[r2SCAN+rVV10] OSb2Y2 [C2/m]: imaginary dielectric function ε_2 (interband only) at 0.5 eV = 11, imaginary dielectric function ε_2 (interband only) at 0.75 eV = 6.7, imaginary dielectric function ε_2 (interband only) at 1 eV = 5.7, imaginary dielectric function ε_2 (interband only) at 1.25 eV = 6.3, imaginary dielectric function ε_2 (interband only) at 1.5 eV = 8.1, imaginary dielectric function ε_2 (interband only) at 2 eV = 9.3
[r2SCAN] MgCu4Ge [F-43m]: average volume per atom = 13.5 Å^3/atom
[r2SCAN] AtGaO6Ra [P312]: V_zz(At) = 3.50 ×10²¹ V/m², EFG asymmetry (At) = 0.00, V_zz(O) = 13.6 ×10²¹ V/m², EFG asymmetry (O) = 0.37, size of the O NMR quadrupolar coupling C_Q = 8.42 MHz, O NQR frequency ν_NQR (highest line) = 2.46 MHz
[r2SCAN] BaPdGaAl [R3m]: average volume per atom = 24.9 Å^3/atom
[r2SCAN+rVV10] C16H13Br2NO [P2_1/m]: average volume per atom = 10.3 Å^3/atom
[r2SCAN] HfNb11 [Cmmm]: reflectivity for light of wavelength 450 nm = 55 %, reflectivity for light of wavelength 550 nm = 50 %, reflectivity for light of wavelength 633 nm = 56 %, reflectivity for light of wavelength 650 nm = 58 %
[r2SCAN+rVV10] cubic Br6K2Pt [Fm-3m]: heat of formation = -1.14 eV atom⁻¹; vs expt.: formation enthalpy = -1040 kJ/mol (single crystal, 298 K)
[r2SCAN+U] F2FeO2Sb [C2/c]: first-order pressure coefficient of the electronic gap = 16.3 meV/GPa, theoretical band gap volume deformation potential = -1.06 eV, theoretical slope of the minimum direct gap vs. ln(V/V_0) = -1.29 eV, logarithmic volume derivative of the magnetic moment = 0.00, bulk modulus = 64.9 GPa
[r2SCAN] AuBaInMg2 [I4mm]: λ at the reflectance dip = 660 nm, reflectance at the dip = 61 %
[r2SCAN] Be5Ir6Si [Immm]: distance between the nearest iridium and beryllium atoms = 2.41 Å, distance between the nearest iridium and silicon atoms = 2.45 Å
[r2SCAN+U] F6InU [Fm-3m]: heat of formation = -3.27 eV atom⁻¹
[r2SCAN] La3Ga2Si2 [C2/m]: free-carrier plasma frequency = 2.29 eV, root-mean-square Fermi velocity = 3.35 ×10⁵ m/s, resistivity–mean free path product (ρλ) = 35.1 ×10⁻¹⁶ Ω m², minimum plasma frequency = 2.01 eV, maximum plasma energy ħω_p = 2.49 eV, ρ × λ (best axis) = 30.7 ×10⁻¹⁶ Ω m²
[r2SCAN] Ir6Mn2Rh [C2/m]: highest spin moment in any atom-centred sphere = 3.54 μB
[r2SCAN] L12 Co3Ti [Pm-3m]: logarithmic volume derivative of the magnetic moment = 1.17, bulk modulus = 200 GPa
[r2SCAN+rVV10] C8H8Br2N2OSTe [P-1]: hole effective mass at 10° from the b axis = 0.58 m₀, m_h at 10° to [100] = 2.2 m₀
[r2SCAN] PdSe2 [Pa-3]: reflectivity for light of wavelength 450 nm = 47 %, reflectivity for light of wavelength 550 nm = 42 %, reflectivity for light of wavelength 633 nm = 39 %, reflectivity for light of wavelength 650 nm = 40 %